{"compound": "Ba2CaBiO6", "space_group": "R-3", "method": "HSE06", "density of electronic states g(E) within roughly 0.4 eV on either side of the Fermi level [states/eV per atom]": 0.718}
{"compound": "As5Ga6Sb", "space_group": "Pm", "system": "In incorporated on the Ga sublattice (site 2 of 6), 1 in 24", "method": "r2SCAN+D3(BJ)-ATM", "energy of substitution [eV]": 0.23}